DFT results

According to HSE06, Cl_S in the top S plane paired with the nearest-site Cl_S in the bottom plane of free-standing ML 2H-WS2 (remark: not checked against measurements) has a binding energy (positive if they attract) (between neutral defects) of 0.19 eV.